Calculated properties

| crystal | space group | theory | remark | result |
|---|---|---|---|---|
| orthorhombic HfTaN2 | Pbcm | r2SCAN meta-GGA | - | B_0 312 GPa |
| rhombohedral Pb4Gd3BiO14 | R-3m | HSE06 hybrid DFT | - | theoretical band gap 2.42 eV |
| orthorhombic La2In3Ge3 | Pmmm | r2SCAN meta-GGA | - | B_0 63 GPa |
| orthorhombic KPd2F5 | Pnma | r2SCAN meta-GGA | - | energy offset ΔE to the next same-spin valence band 0.00 eV |
| tetragonal FeNi4Pt4 | I4/mmm | r2SCAN meta-GGA | metallic, and in good metals electrons carry most of the heat | bulk-to-shear modulus ratio 2.28; longitudinal wave velocity 4.93 km/s; shear sound velocity 2.60 km/s; average speed of sound 2.90 km/s; Θ_D 368 K; lower limit of lattice thermal conductivity 1.0 W/m-K |
| monoclinic BaZrGe2O7 | C2 | r2SCAN meta-GGA | - | ΔE(VB1–VB2) 0.06 eV |
| Ni2Co3Te3O16 | Cm | HSE06 hybrid DFT | - | theoretical band gap 1.20 eV |
| monoclinic C18H10Cr2O6 | P21/c | r2SCAN+rVV10 | - | E_form -0.28 eV/atom |
| orthorhombic PSeCl9 | Ima2 | r2SCAN+rVV10 | - | E_form -0.70 eV/atom |
| MnTi2O5 | C2/c | r2SCAN+U | - | mean Mn Bader volume 9.8 Å3; mean Ti Bader volume 7.0 Å3; mean O Bader volume 12.9 Å3 |
| BaNi2In5 | Immm | r2SCAN meta-GGA | - | elastic stiffness constant C44 32.7 GPa; elastic stiffness constant C55 38.8 GPa; elastic stiffness constant C66 46.8 GPa |
| monoclinic Na2BeGeO4 | P21/c | r2SCAN meta-GGA | - | 4s orbital population per Ge atom (occupied states) 0.6; centroid of the occupied Ge 4s PDOS (E_VBM = 0) -6.54 eV; 4p orbital population per Ge atom (occupied states) 1.0; centroid of the occupied Ge 4p PDOS (E_VBM = 0) -3.42 eV; 2p orbital population per O atom (occupied states) 5.1; centroid of the occupied O 2p PDOS (E_VBM = 0) -1.76 eV |